DFT results

COOH adsorbed on Ir(111) precovered with 7.8 CO per nm² (1.03 nm² cell) was studied in RPBE//rev-vdW-DF2 (remark: the same calculation in rev-vdW-DF2 missed its lab check on clean surfaces; the layer rearranges into a higher form than its reference, and a lower one may exist), where its E_form (ref. H₂O(g), CH₄(g), H₂(g)) equals 2.82 eV and its E_ads − E_ads(clean surface), positive if weaker equals 0.92 eV. NH₂ adsorbed on Rh(211) precovered with hexafluoroacetylacetonate at 1.7 per nm² (1.78 nm² cell, hfac: hexafluoroacetylacetonate) was studied in RPBE//rev-vdW-DF2 (remark: the same calculation in rev-vdW-DF2 missed its lab check on clean surfaces; the layer has a lower arrangement that the search missed; the search may have missed a lower arrangement of the layer), where its ΔE_form (ref. NH₃(g) and H₂(g)) equals -0.59 eV.